Calculated properties

Within LAK on r2SCAN geometries, SiGe (F-43m) at a substitutional V doping level of 3.7×10²⁰ cm⁻³ (Ge-site dopant fraction x = 1.56%) (ordered alloy, periodic dopants in charge state q = 0, undoped lattice parameters from r2SCAN, w/o SOC) (remark: the same calculation in HSE06 missed its lab check) is found to have a theoretical change in the gap between the host-like VBM and CBM on doping of 0.046 eV. The (As_N–Li_Ga) defect complex in wurtzite GaN (charge +1, spin 1/2, about C1 symmetry, nucleus: Ga with 4 N at 1.90 to 1.97 Å, 3.22 Å from the atom with the most spin) was studied in DD-PBE0 on HSE06 geometries (remark: a lower, rearranged state exists; the isotropic part lacks core polarization), where its isotropic hyperfine parameter a(⁶⁹Ga) equals -22.2 MHz and its Ga-69 dipolar hyperfine constant A_dip (A∥ = A_iso + 2A_dip) equals -0.54 MHz. Within r2SCAN, an added boron atom in amorphous Ta4N5 (in one cell, at the most stable site, with nearby atoms N 1.44, N 1.44, N 1.47, Ta 2.55, Ta 2.56, Ta 2.77, Ta 2.85, Ta 3.01 Å away) (remark: a most stable site has a host atom moved to another place, and a lower one may have been missed; a learned potential made the glass) is found to have a B vib. freq. (lowest of 3, fixed host) of 578 cm^-1, a frequency of the second-lowest of the three boron vibrational modes with the host held fixed of 965 cm^-1 and a highest of the three local vibrational mode (LVM) frequencies of B in the frozen host of 990 cm^-1. Within r2SCAN (VASP), magnesium on a cadmium site at an I2-type (0001) stacking fault in CdSe (cadmium selenide) [No. 186] (q = 0, with respect to the same defect in the bulk) (remark: not checked against measurements) is found to have an E_seg (cubic stacking, 0.4 Å from the fault midplane toward the cation face) of 0.006 eV, a relative energy of the site in a cubic-stacked layer 3.1 Å from the fault centre towards the anion-terminated face of 0.002 eV, a site energy at 4.0 Å from the fault center toward the cation face (hexagonal stacking) of 0.005 eV and a site energy at 11.1 Å from the fault center toward the cation face (hexagonal stacking) of 0.000 eV. a single Ag adatom at an A step (with a square microfacet) of Re(0001) was studied in RPBE (remark: the same calculation in r2SCAN+rVV10 missed its lab check on barriers), where its migration barrier on the upper terrace, by hopping equals 0.086 eV, its hop barrier for an adatom attached at the step's foot, moving along the step equals 0.276 eV, its descent saddle-point energy for the hop mechanism, relative to the upper-edge adsorption site equals 0.199 eV and its Ehrlich–Schwoebel barrier for hopping (step-descent saddle energy minus terrace saddle energy) equals 0.110 eV. The etch step (*Si)SiF3 + Br(g) → *Si• + SiBrF3(g) (Br• breaking the last Si-Si back bond; once the site has reacted with 2 F2) on Si(110) terminated with one F per outermost Si atom (1.25 nm² slab cell) was studied in rev-vdW-DF2//r2SCAN+rVV10 (remark: r2SCAN+rVV10 missed its lab check on barriers; a lower path may exist; semilocal DFT tends to lower or remove radicals' barriers), where its barrier height measured from the adsorbed state equals 0.30 eV, its backward barrier from the adsorbed product state equals 3.14 eV and its overall energy barrier, desorption included (largest energy rise from any state to any later state) equals 0.30 eV. an extra B atom in amorphous Ti35Si22N43 (in one cell, at the highest saddle of the easiest endless path, with nearby atoms N 1.90, Si 1.96, Ti 2.03, Si 2.09, Ti 2.16, Ti 2.24 Å away, without zero-point energy) was studied in r2SCAN (remark: not checked against measurements; for H in metallic glasses such barriers are mostly above the measured ones; a learned potential made the glass), where its Q_perm per atom, from α-rhombohedral B equals 2.30 eV. Within DD-PBE0 on HSE06 geometries, In on Hf's site in HfO2 [Pca21] (charge 0, spin 1/2, about C1 symmetry) (remark: a lower, rearranged state exists; the electron may be partly the host's own) is found to have a net spin magnetization summed over all Hf sites of -0.04 electrons, a net spin magnetization summed over all In sites of 0.00 electrons and a net spin magnetization summed over all O sites of 1.03 electrons.